First-principles data

| Formula | Case | Method | Remark | Reactive adsorption energy from the gas (negative if exothermic) [eV] |
|---|---|---|---|---|
| atomic O adsorbed on amorphous SiO2 with 2.1 OSiMe3 and 2.1 OH per nm² | coverage 0.69 per nm², reacted: CH3O (with CH3 from the surface, on Si) | rev-vdW-DF2//r²SCAN+rVV10 | not checked against measurements; one small patch, and a learned potential made the glass; the surface is metastable, as it has a lower form; other products may be lower | -5.58 |
| SiH$_2$ adsorbate on Si(111) with a complete Si–H termination layer | coverage 0.87 per nm², reacted: SiH3 (with H from the surface, on Si) | ωB97M-V//r²SCAN+rVV10 | not checked against measurements | -2.71 |
| SiI$_4$ adsorbate on a bare α-Al$_2$O$_3$(0001) slab | coverage 0.73 per nm², reacted: split into SiI3 (on Al and O) and I (on Al), 1 I-Si bond opened | RPBE-D3//r²SCAN+rVV10 | not checked against measurements; other products may be lower | -3.12 |
| HCl adsorbed on bare monoclinic HfO2(001) | coverage 0.95 per nm², reacted: split into Cl (on Hf) and H (on O), 1 Cl-H bond opened | HSE06-D3//r²SCAN+rVV10 | not checked against measurements; the surface is metastable, as it has a lower form | -3.17 |